We ran r2SCAN+U on Cl₈Li₅Mn in Cmmm and found that its number of electrons in occupied 3d states per Mn atom is 5.1, its barycentre of the filled part of the Mn 3d band referenced to the valence band edge Ev is -3.72 eV, its number of electrons in occupied 3p states per Cl atom is 5.6 and its barycentre of the filled part of the Cl 3p band referenced to the valence band edge Ev is -1.93 eV. We ran r2SCAN+U on GaO₅SrW in C2/c and found that its number of electrons in occupied 4s states per Ga atom is 0.5, its barycentre of the filled part of the Ga 4s band referenced to the valence band edge Ev is -7.91 eV, its number of electrons in occupied 4p states per Ga atom is 0.8, its barycentre of the filled part of the Ga 4p band referenced to the valence band edge Ev is -5.68 eV, its number of electrons in occupied 5d states per W atom is 3.2 and its barycentre of the filled part of the W 5d band referenced to the valence band edge Ev is -5.31 eV. We ran r²SCAN on PtSr₃Zn in P2₁/m and found that its number of electrons in occupied 5d states per Pt atom is 9.6, its mean energy of the filled platinum 5d states measured from the Fermi level is -2.99 eV, its number of electrons in occupied 3d states per Zn atom is 10 and its mean energy of the filled zinc 3d states measured from the Fermi level is -7.46 eV. We ran r²SCAN on La₃NiSn₇ in Amm2 and found that its number of electrons in occupied 5s states per Sn atom is 1.4, its mean energy of the filled tin 5s states measured from the Fermi level is -7.21 eV, its number of electrons in occupied 5p states per Sn atom is 2.5 and its mean energy of the filled tin 5p states measured from the Fermi level is -2.54 eV. We ran r2SCAN+rVV10 on GeSe₃Si in P-31m and found that its number of electrons in occupied 4s states per Ge atom is 1.7, its mean energy of the filled germanium 4s states measured from the Fermi level is -7.39 eV, its number of electrons in occupied 4p states per Ge atom is 2.0, its number of electrons in occupied 3p states per Si atom is 2.4, its number of electrons in occupied 4p states per Se atom is 4.3 and its mean energy of the filled selenium 4p states measured from the Fermi level is -3.04 eV. When ThTi2O6 in C2/c is calculated with r²SCAN, the number of electrons in occupied 2p states per O atom is 4.8 and the barycentre of the filled part of the O 2p band referenced to the valence band edge Ev is -1.97 eV. When HfFeRh4Zn2 in P4/mmm is calculated with r²SCAN, the number of electrons in occupied 3d states per Zn atom is 10 and the mean energy of the filled zinc 3d states measured from the Fermi level is -6.95 eV. We ran r²SCAN on F₆GeSn in C2/m and found that its number of electrons in occupied 5s states per Sn atom is 1.9, its barycentre of the filled part of the Sn 5s band referenced to the valence band edge Ev is -2.63 eV, its number of electrons in occupied 5p states per Sn atom is 0.6, its barycentre of the filled part of the Sn 5p band referenced to the valence band edge Ev is -4.23 eV, its number of electrons in occupied 4s states per Ge atom is 0.5 and its barycentre of the filled part of the Ge 4s band referenced to the valence band edge Ev is -8.24 eV.